Simulation summary

crystal & space group & theory & result \\
\hline
double perovskite La2ZnRhO6 & - & r2SCAN & rms displacement at 298 K (La, a) 0.077 Å; rms displacement at 298 K (La, b) 0.078 Å; rms displacement at 298 K (La, c) 0.075 Å; rms displacement at 298 K (Zn, a) 0.076 Å; rms displacement at 298 K (Zn, b) 0.074 Å; rms displacement at 298 K (Zn, c) 0.072 Å \\
wurtzite-stannite Cu2CdSiSe4 & - & r2SCAN & rms displacement at 298 K (Cu, a) 0.134 Å; rms displacement at 298 K (Cu, b) 0.141 Å; rms displacement at 298 K (Cu, c) 0.129 Å; rms displacement at 298 K (Cd, a) 0.133 Å; rms displacement at 298 K (Cd, b) 0.136 Å; rms displacement at 298 K (Cd, c) 0.125 Å \\
rhombohedral Ga1 Ni1 Se8 V3 & #160 & r2SCAN & rms displacement at 298 K (Se, c) 0.090 Å; rms displacement at 298 K (Se, perpendicular to c) 0.091 Å \\
monoclinic Ho2 O6 S1 & #15 & r2SCAN & rms displacement at 298 K (O, a) 0.093 Å; rms displacement at 298 K (O, b) 0.085 Å; rms displacement at 298 K (O, c) 0.084 Å \\
ZnTeO4 & P2/c & r2SCAN & rms displacement at 298 K (Zn, a) 0.088 Å; rms displacement at 298 K (Zn, b) 0.088 Å; rms displacement at 298 K (Zn, c) 0.075 Å; rms displacement at 298 K (Te, a) 0.059 Å; rms displacement at 298 K (Te, b) 0.057 Å; rms displacement at 298 K (Te, c) 0.055 Å \\
orthorhombic Al2 Ba3 Sn2 & #71 & r2SCAN & rms displacement at 298 K (Sn, a) 0.093 Å; rms displacement at 298 K (Sn, b) 0.119 Å; rms displacement at 298 K (Sn, c) 0.107 Å \\
orthorhombic B1 C4 Na1 O8 & #63 & r2SCAN & rms displacement at 298 K (C, a) 0.139 Å; rms displacement at 298 K (C, b) 0.098 Å; rms displacement at 298 K (C, c) 0.123 Å; rms displacement at 298 K (O, a) 0.160 Å; rms displacement at 298 K (O, b) 0.106 Å; rms displacement at 298 K (O, c) 0.146 Å \\
LaNbO4 & P2/c & r2SCAN & rms displacement at 298 K (La, a) 0.067 Å; rms displacement at 298 K (La, b) 0.068 Å; rms displacement at 298 K (La, c) 0.067 Å; rms displacement at 298 K (Nb, a) 0.063 Å; rms displacement at 298 K (Nb, b) 0.068 Å; rms displacement at 298 K (Nb, c) 0.058 Å \\
triclinic Lu1 Na1 P2 S6 & #2 & r2SCAN & rms displacement at 298 K (Na, a) 0.177 Å; rms displacement at 298 K (Na, b) 0.179 Å; rms displacement at 298 K (Na, c) 0.238 Å; rms displacement at 298 K (Lu, a) 0.126 Å; rms displacement at 298 K (Lu, b) 0.108 Å; rms displacement at 298 K (Lu, c) 0.144 Å \\
wulfenite (PbMoO4) & I41/a & r2SCAN & rms displacement at 298 K (Pb, c) 0.113 Å; rms displacement at 298 K (Pb, perpendicular to c) 0.110 Å; rms displacement at 298 K (Mo, c) 0.104 Å; rms displacement at 298 K (Mo, perpendicular to c) 0.087 Å; rms displacement at 298 K (O, c) 0.123 Å; rms displacement at 298 K (O, perpendicular to c) 0.119 Å \\
monoclinic Au1 O2 Sr1 & #12 & r2SCAN & rms displacement at 298 K (O, a) 0.091 Å; rms displacement at 298 K (O, b) 0.096 Å; rms displacement at 298 K (O, c) 0.104 Å \\
monoclinic H2 O3 V1 & #15 & r²SCAN+U+rVV10 & rms displacement at 298 K (H, a) 0.141 Å; rms displacement at 298 K (H, b) 0.129 Å; rms displacement at 298 K (H, c) 0.145 Å \\
calcium titanate-type MgAl2O4 & - & r2SCAN & rms displacement at 298 K (Mg, a) 0.063 Å; rms displacement at 298 K (Mg, b) 0.067 Å; rms displacement at 298 K (Mg, c) 0.098 Å; rms displacement at 298 K (Al, a) 0.058 Å; rms displacement at 298 K (Al, b) 0.055 Å; rms displacement at 298 K (Al, c) 0.056 Å \\
hexagonal ZnTiO3 & - & r2SCAN & rms displacement at 298 K (Zn, c) 0.086 Å; rms displacement at 298 K (Zn, perpendicular to c) 0.078 Å; rms displacement at 298 K (Ti, c) 0.069 Å; rms displacement at 298 K (Ti, perpendicular to c) 0.066 Å; rms displacement at 298 K (O, c) 0.081 Å; rms displacement at 298 K (O, perpendicular to c) 0.074 Å \\
monoclinic Cr1 Cs1 O7 V2 & #13 & r²SCAN+U & rms displacement at 298 K (V, a) 0.077 Å; rms displacement at 298 K (V, b) 0.070 Å; rms displacement at 298 K (V, c) 0.068 Å; rms displacement at 298 K (O, a) 0.095 Å; rms displacement at 298 K (O, b) 0.084 Å; rms displacement at 298 K (O, c) 0.087 Å \\
triclinic Mg1 O12 V3 Y4 & #2 & r²SCAN+U & rms displacement at 298 K (Y, a) 0.069 Å; rms displacement at 298 K (Y, b) 0.063 Å; rms displacement at 298 K (Y, c) 0.071 Å; rms displacement at 298 K (Mg, a) 0.068 Å; rms displacement at 298 K (Mg, b) 0.069 Å; rms displacement at 298 K (Mg, c) 0.064 Å \\
triclinic C8H10CoN4O6S2 & #2 & r²SCAN+rVV10 & rms displacement at 298 K (H, a) 0.178 Å; rms displacement at 298 K (H, b) 0.175 Å; rms displacement at 298 K (H, c) 0.145 Å; rms displacement at 298 K (S, a) 0.125 Å; rms displacement at 298 K (S, b) 0.137 Å; rms displacement at 298 K (S, c) 0.094 Å \\
monoclinic Ca2 La1 O6 Ta1 & #7 & r2SCAN & rms displacement at 298 K (Ca, a) 0.084 Å; rms displacement at 298 K (Ca, b) 0.078 Å; rms displacement at 298 K (Ca, c) 0.091 Å; rms displacement at 298 K (La, a) 0.082 Å; rms displacement at 298 K (La, b) 0.077 Å; rms displacement at 298 K (La, c) 0.082 Å \\
BaCa2MgSi2O8 & P-3 & r2SCAN & rms displacement at 298 K (Si, c) 0.058 Å; rms displacement at 298 K (Si, perpendicular to c) 0.066 Å; rms displacement at 298 K (O, c) 0.084 Å; rms displacement at 298 K (O, perpendicular to c) 0.095 Å \\
BiMg2ScO6 & R3 & r2SCAN & rms displacement at 298 K (O, c) 0.077 Å; rms displacement at 298 K (O, perpendicular to c) 0.071 Å \\
tephroite (Mn2SiO4) & - & r²SCAN+U & rms displacement at 298 K (Mn, a) 0.091 Å; rms displacement at 298 K (Mn, b) 0.082 Å; rms displacement at 298 K (Mn, c) 0.081 Å; rms displacement at 298 K (Si, a) 0.072 Å; rms displacement at 298 K (Si, b) 0.071 Å; rms displacement at 298 K (Si, c) 0.059 Å \\
HoSI & Pmmn & r²SCAN+rVV10 & rms displacement at 298 K (Ho, a) 0.093 Å; rms displacement at 298 K (Ho, b) 0.086 Å; rms displacement at 298 K (Ho, c) 0.132 Å; rms displacement at 298 K (S, a) 0.101 Å; rms displacement at 298 K (S, b) 0.079 Å; rms displacement at 298 K (S, c) 0.135 Å \\
orthorhombic Ca1 Mg1 Si1 & #62 & r2SCAN & rms displacement at 298 K (Ca, a) 0.096 Å; rms displacement at 298 K (Ca, b) 0.099 Å; rms displacement at 298 K (Ca, c) 0.097 Å; rms displacement at 298 K (Mg, a) 0.100 Å; rms displacement at 298 K (Mg, b) 0.092 Å; rms displacement at 298 K (Mg, c) 0.095 Å \\
Ag2HgGeS4 & I-42m & r2SCAN & rms displacement at 298 K (Ag, c) 0.182 Å; rms displacement at 298 K (Ag, perpendicular to c) 0.217 Å; rms displacement at 298 K (Hg, c) 0.205 Å; rms displacement at 298 K (Hg, perpendicular to c) 0.165 Å; rms displacement at 298 K (Ge, c) 0.108 Å; rms displacement at 298 K (Ge, perpendicular to c) 0.102 Å \\
rhombohedral K2 O6 Se2 Zn1 & #166 & r2SCAN & rms displacement at 298 K (K, c) 0.113 Å; rms displacement at 298 K (K, perpendicular to c) 0.147 Å; rms displacement at 298 K (Zn, c) 0.107 Å; rms displacement at 298 K (Zn, perpendicular to c) 0.092 Å; rms displacement at 298 K (Se, c) 0.094 Å; rms displacement at 298 K (Se, perpendicular to c) 0.087 Å \\
triclinic F12 Mn1 Sb2 & #2 & r²SCAN+U+rVV10 & rms displacement at 298 K (Mn, a) 0.119 Å; rms displacement at 298 K (Mn, b) 0.113 Å; rms displacement at 298 K (Mn, c) 0.127 Å; rms displacement at 298 K (Sb, a) 0.110 Å; rms displacement at 298 K (Sb, b) 0.108 Å; rms displacement at 298 K (Sb, c) 0.111 Å \\
orthorhombic ordered Hg0.5Zn0.5Te & #33 & r²SCAN+rVV10 & rms displacement at 298 K (Hg, a) 0.178 Å; rms displacement at 298 K (Hg, b) 0.176 Å; rms displacement at 298 K (Hg, c) 0.173 Å; rms displacement at 298 K (Zn, a) 0.140 Å; rms displacement at 298 K (Zn, b) 0.140 Å; rms displacement at 298 K (Zn, c) 0.138 Å \\
hexagonal B2 Cr1 & #194 & r2SCAN & rms displacement at 298 K (Cr, c) 0.042 Å; rms displacement at 298 K (Cr, perpendicular to c) 0.047 Å; rms displacement at 298 K (B, c) 0.062 Å; rms displacement at 298 K (B, perpendicular to c) 0.056 Å \\
hexagonal Ga1 N3 Sr3 & #176 & r2SCAN & rms displacement at 298 K (Sr, c) 0.085 Å; rms displacement at 298 K (Sr, perpendicular to c) 0.086 Å; rms displacement at 298 K (Ga, c) 0.082 Å; rms displacement at 298 K (Ga, perpendicular to c) 0.075 Å; rms displacement at 298 K (N, c) 0.098 Å; rms displacement at 298 K (N, perpendicular to c) 0.086 Å \\
monoclinic Al5 Cu1 Te8 & #5 & r²SCAN+rVV10 & rms displacement at 298 K (Cu, a) 0.135 Å; rms displacement at 298 K (Cu, b) 0.134 Å; rms displacement at 298 K (Cu, c) 0.134 Å; rms displacement at 298 K (Al, a) 0.113 Å; rms displacement at 298 K (Al, b) 0.111 Å; rms displacement at 298 K (Al, c) 0.112 Å \\
monoclinic Ir1 P1 Te1 & #14 & r2SCAN & rms displacement at 298 K (Ir, a) 0.053 Å; rms displacement at 298 K (Ir, b) 0.050 Å; rms displacement at 298 K (Ir, c) 0.052 Å; rms displacement at 298 K (P, a) 0.061 Å; rms displacement at 298 K (P, b) 0.058 Å; rms displacement at 298 K (P, c) 0.060 Å \\
orthorhombic Cu1 Ho1 S2 & #62 & r2SCAN & rms displacement at 298 K (Ho, a) 0.088 Å; rms displacement at 298 K (Ho, b) 0.083 Å; rms displacement at 298 K (Ho, c) 0.094 Å; rms displacement at 298 K (Cu, a) 0.133 Å; rms displacement at 298 K (Cu, b) 0.138 Å; rms displacement at 298 K (Cu, c) 0.117 Å \\